Simulation summary

HISS predicts that Cu3Ag2(100) surface in P4/mmm, No. 123 (d_slab = 6.9 Å) has a density of states within about 0.2 eV of the Fermi energy of 0.206 states/eV per atom. DFT (r2SCAN) predicts that In7As5Sb2 in Cm, No. 8 has a unit cell dimension a of 7.642 Å, a unit cell dimension b of 4.412 Å and a c lattice constant of 25.36 Å. DFT (r2SCAN) gives neutral Vac_As (site 6 of 7) in Al4Ga3As7 in Cm, No. 8 (calculated in a cell of 28 atoms) an avg. 1NN radial relaxation around the defect (+ outward, − inward) of -0.240 Å and a largest host-atom relaxation distance of 0.586 Å. DFT (LDA) gives dittmarite-type KH2NiPO5(100) surface (d_slab = 11.0 Å) a magnetization M of 0.20 Bohr magnetons per atom.